When the reaction Ir(EtCp)* → Ir(cyclo[C(CHCH3)CHCHCHCH])* + H* on Al/Ir-terminated IrAl(110) is calculated with harmonic transition-state theory on r2SCAN+rVV10//rev-vdW-DF2 (remark: the same calculation in rev-vdW-DF2 missed its lab check on barriers), the base-10 logarithm of the forward reaction rate constant in s⁻¹ at 200 °C is 7.5, the base-10 logarithm of the forward reaction rate constant in s⁻¹ at 300 °C is 8.3, the base-10 logarithm of the forward reaction rate constant in s⁻¹ at 400 °C is 9.0 and the log₁₀(k_−1/s⁻¹), reverse step, per site with θ = 1 for each reacting adsorbate, T = 300 °C is 5.8.